{"formula": "Al(CH3)2 adsorbed on Al-terminated θ-CuAl2(001) precovered with 10.9 N per nm²", "case": "1.46 nm² cell", "xc": "r2SCAN+rVV10//rev-vdW-DF2", "remark": "the same calculation in rev-vdW-DF2 missed its lab check on clean surfaces; the surface itself rearranges; may include a further rebuilding of the surface", "formation energy E_f with respect to solid aluminum and gaseous CH4 and H2 [eV]": 0.21, "change in adsorption energy relative to the clean surface (positive = weaker binding) [eV]": -0.54}
{"formula": "amorphous mixed oxide of indium, gallium and zinc in the atomic proportions 1:1:2", "case": "O atom (of a hydroxyl; neighbours Zn at 1.97 Å (which has 4 O), In at 2.13 Å (6 O); H at 0.986 Å; 0.99 Å from the defect) at interstitial H (charge +1; as a hydroxyl; nearest metals Zn at 2.6 Å, In at 2.6 Å, In at 2.8 Å, Zn at 2.8 Å and Ga at 3.0 Å)", "xc": "r2SCAN with a full core hole", "remark": "such values missed their lab check; a learned potential made the glass", "defect-induced shift of the same atom's O K-edge onset [eV]": 1.53, "change in oxygen K-edge X-ray absorption centroid energy from that of the same atom without the defect [eV]": 1.24}